r2SCAN gives Cl on O's site in amorphous In-Ga-Zn oxide (In:Ga:Zn = 4:1:1) (charge +1, as a chloride ion, with Cl bonded to Zn at 2.68 Å, In at 2.71 Å, In at 2.73 Å) (remark: a learned potential made the glass) a highest harmonic wavenumber of the defect's atoms, with the host held of 213 cm-1 and a Bader charge of that Cl of -0.70 e. r2SCAN predicts that F_i in amorphous InGaZnO4 with a low mass density of 5.24 g/cm³ (charge state -1, fluoride ion, F–Zn bond lengths 1.96 and 2.01 Å) (remark: a learned potential made the glass) has a highest harmonic wavenumber of the defect's atoms, with the host held of 401 cm-1 and a Bader charge of that F of -0.78 e.